[r2SCAN+rVV10] mercury indium telluride HgIn₄Te₃ (space group P2/c, no. 13): states at the Fermi level = 0.31 per eV per atom
[r2SCAN+rVV10] BaC₂S₂O₆F₆ (space group C2/c, no. 15): gap slope with pressure = 111 meV/GPa, calculated gap slope with log volume = -1.67 eV, calculated least direct gap slope with log volume = -1.67 eV, hydrostatic bulk modulus = 15.1 GPa
[r²SCAN] Ca₆Pd₅ intermetallic (space group Immm, no. 71): volume = 23.6 Å³/atom
[r2SCAN+rVV10] Sn₃P₂Se₆ (space group P3̄, no. 147): interband ε2 (0.5 eV) = 0.01, interband ε2 (0.75 eV) = 0.67, interband ε2 (1 eV) = 6.0, interband ε2 (1.25 eV) = 8.1, interband ε2 (1.5 eV) = 9.6, interband ε2 (2 eV) = 9.5
[r2SCAN+rVV10] barium strontium antimonide Ba₂SrSb₂ (space group P4/mbm, no. 127): colour CIELAB (L*) = 66, colour CIELAB (a*) = 0.00, colour CIELAB (b*) = -4, colour CIELAB (C*) = 4
[HSE] calcium protactinium magnesium phosphide Ca₃Pa₂MgP₆ (space group C2/m, no. 12): calculated band gap = 1.47 eV
[r²SCAN] Ag₅VO₄F₂ (space group Amm2, no. 38): nearest neighbours (V–O) = 1.72 Å, nearest neighbours (Ag–O) = 2.12 Å, nearest neighbours (Ag–F) = 2.38 Å
[r2SCAN+U] lanthanum manganese oxide La₃MnO₆ (space group Cmc2₁, no. 36): energy above hull = 84 meV/atom, density = 5.91 g/cm³
[r²SCAN] lanthanum rhodium gallium boride LaRh₃GaB (space group Cmcm, no. 63): electrons per atom (filled shells, Ga 4s) = 1.2, band centre from the Fermi level (filled shells, Ga 4s) = -6.76 eV, electrons per atom (filled shells, Ga 4p) = 2.1, band centre from the Fermi level (filled shells, Ga 4p) = -2.75 eV, electrons per atom (filled shells, B 2p) = 2.2, band centre from the Fermi level (filled shells, B 2p) = -4.56 eV
[r2SCAN+rVV10] Rb₂YbMgBi₂ intermetallic (space group P4̄m2, no. 115): energy above hull = 0.0 meV/atom, cohesive energy = 2.53 eV/atom, density = 5.72 g/cm³, formation energy with spin-orbit coupling = -0.699 eV/atom
[r²SCAN] Ni2IrZn8 (space group Cmmm): wavelength (dip in reflectance) = 400 nm, reflectance (dip in reflectance) = 43 %
[r²SCAN] ytterbium yttrium sulfide YbYS₃ (space group Cmcm, no. 63): formation energy = -2.21 eV/atom